| Compound | Symmetry | Functional | Remark | net magnetic moment μ [μB per atom] |
|---|---|---|---|---|
| Au₂RuMoO₆ | C2 | r2SCAN | - | 0.00 |
| Al₃Si | Pmma | r2SCAN | - | 0.00 |
| MoCo3Ni3 | P21/m | r2SCAN | the magnetic order is undecided | 0.75 |
| CsBeVS₃ | P6₃/mmc | r2SCAN | - | 0.00 |
| rutile-type tellurium dioxide | - | r2SCAN | - | 0.00 |
| Fr₂SbH | I4mm | r2SCAN+rVV10 | - | 0.00 |
| NiW₂O₇ | P1 | r2SCAN+U+rVV10 | the magnetic order is undecided | 0.00 |
| Sc₃TiPd₄Sb₄ | P4̄3m | r2SCAN | the magnetic order is undecided | 0.08 |